DFT results

Q: What does GAM give for Sn replacing Ga in Zr2GaSb3 in #115 (site fraction 1/4)?
A: The substitution energy is 0.6 eV.

Q: What does DFT-PBEsol give for Li4Ba2Cd4SiGe3 in Cm?
A: The mean distance from Ge to its 10 nearest neighbours is 3.009 Å and the mean distance from Si to its 10 nearest neighbours is 2.991 Å.

Task: estimate the DFT (r2SCAN) result for MgPb3S4 in #166.
Answer: lattice constant a 4.069 Å and lattice constant c 40.72 Å

Q: What does hybrid DFT (HSE06) give for the (11-20) CdHgZn3Te5 surface in #160 (6.6 Å thin film)?
A: The theoretical smallest direct gap is 2.159 eV.

Task: estimate the DFT (r2SCAN) result for a neutral N vacancy (4-fold site) in SrHf2N3 in Immm (30-atom cell).
Answer: mean outward shift of the defect site's first shell of neighbours 0.013 Å and largest shift of a host atom 0.080 Å

Task: estimate the DFT (r2SCAN) result for the (11-20) Pt3Cu4Al surface in #160 (4.1 Å thin film).
Answer: density of states within about 0.2 eV of the Fermi level 0.863 states/eV per atom

Task: estimate the hybrid DFT (HSE06) result for a neutral Zn-site vacancy (site 1 of 3) in La2AgZn4Ge3 in #115 (30-atom cell, μi = μi(pure element)) (remark: doubtful: it includes the strain energy of another functional's geometry).
Answer: formation energy 0.6 eV

Q: What does MACE-MPA-0 (machine-learned potential) give for Al substituting for Si in Rh4NiSi2 in R-3m (1 in 8)?
A: The substitution energy is 0.5 eV.

Task: estimate the DFT (r2SCAN) result for Ni9HfTi8 in #157.
Answer: formation energy -0.4 eV/atom

Task: estimate the AM05 result for Sn replacing Zr in Zr2S in #194 (site fraction 1/16).
Answer: density of states within about 0.4 eV of the Fermi level 0.571 states/eV per atom

Task: estimate the DFT (r2SCAN) result for In replacing Al (next to 2 As and 2 P) in Ga2AlP2As in #25 (site fraction 1/4).
Answer: theoretical widest gap near the Fermi level 1.646 eV and theoretical gap between filled and empty levels 1.646 eV

Q: What does DFT-PBEsol give for MoWCo3Pt4 in #8?
A: The density is 16.93 g/cm³, the mean distance to the nearest neighbour is 2.566 Å, the lattice constant a is 8.589 Å, the lattice constant b is 3.768 Å, the lattice constant c is 7.960 Å and the β of the conventional cell is 109.6 °.

Task: estimate the optB88-vdW result for TaW5Mo2 in Pbam.
Answer: density of states within about 0.4 eV of the Fermi level 0.475 states/eV per atom

Q: What does vdW-DF3-opt1 give for the (10-10) surface of La2Cu3Al in P63/mmc (14.4 Å film)?
A: The density of states within about 0.2 eV of the Fermi level is 0.620 states/eV per atom.

Q: What does DFT-PBEsol give for a neutral Sn-site vacancy (site 3 of 6) in Sn6GeSi5 in #156 (36-atom cell, μi = μi(pure element)) (remark: doubtful: it includes the strain energy of another functional's geometry)?
A: The formation energy is -0.2 eV.

Task: estimate the BEEF-vdW result for VSn2S6 in #148.
Answer: volume 24 Å³/atom